Computed values

AgScSeS (space group R3m, rhombohedral) was studied in HSE06, where its mean atomic volume equals 22 Å3/atom.